| formula | symmetry | theory | remark | bulk modulus [GPa] | expt. |
|---|---|---|---|---|---|
| sc As | - | PBE | - | 80 | As (R-3m): bulk modulus = 63.1 GPa (298 K) |
| In2AlAs3 | No. 156 | PET-OMat-S (machine-learned potential) | - | 53 | - |
| cubic Rb2Te | - | PBE | - | 11 | - |
| NbSSe | R3m | PBE+D3(BJ) | - | 55 | - |
| Pb3SSe2 | No. 164 | PBEsol | - | 54 | - |
| Cd3SSeTe | No. 156 | PBEsol | - | 49 | - |
| Ag6AlSb | Pmm2 | PET-OMAD-S (machine-learned potential) | - | 96 | - |
| Cu2CdO4 | No. 141 | SevenNet-0 (machine-learned potential) | - | 49 | - |
| KTlBr2 | No. 164 | PBE | - | 15 | - |
| YNi2Si2 | No. 139 | PBEsol | - | 149 | - |
| PbCuPF | P4/mmm | PBE | - | 54 | - |
| CdPbBi2 | No. 115 | PET-MAD-S 1.6 (machine-learned potential) | doubtful: it relaxed to a cell whose proportions differ from the given one's by over 8% | 34 | - |
| LiPSe2 | No. 12 | r²SCAN+D3(BJ) | - | 24 | - |
| KRbAu2O4 | No. 38 | MACE-MPA-0+D3(BJ) (machine-learned potential) | doubtful: it relaxed to a cell whose proportions differ from the given one's by over 8% | 33 | - |
| FePO3 | No. 160 | PET-OMat-S (machine-learned potential) | - | 82 | - |
| Li2Ca4ZnCd | R-3m | PBE | - | 28 | - |
| Li2AgSn | No. 225 | r2SCAN | - | 44 | - |
| Ta4CN | No. 147 | PET-OMat-S (machine-learned potential) | - | 273 | - |
| MgSiO3 | No. 155 | PBE | - | 203 | MgSiO3 (perovskite): bulk modulus = 261 GPa (298 K, isothermal, converted from adiabatic, Brillouin spectroscopy) |
| ZnSiN2 | R-3m | vdW-DF2 | - | 184 | - |
| RuCuAl4 | No. 123 | PET-OMAD-S (machine-learned potential) | - | 110 | - |
| orthorhombic SiS2 | Ibam | PBE+D3(BJ) | - | 17 | - |
| Sr2HfSnN4 | C2/m | SevenNet-l3i5 (machine-learned potential) | - | 137 | - |
| WTaGe2Si2 | No. 123 | MACE-MPA-0 (machine-learned potential) | - | 177 | - |